{"compound": "K₃Np₃HfS₈", "space_group": "R-3m", "method": "r²SCAN+rVV10", "mh* (ab plane) [m₀]": 0.77, "hole eff. mass (c direction) [m₀]": 26}
{"compound": "Ag₉Ga₂Sn", "space_group": "P4/mmm", "method": "DFT-r2SCAN", "tin 5s occupation number per atom": 1.7, "centre of gravity of the occupied Sn 5s states with respect to the Fermi energy [eV]": -7.42, "tin 5p occupation number per atom": 3.1, "centre of gravity of the occupied Sn 5p states with respect to the Fermi energy [eV]": -3.36}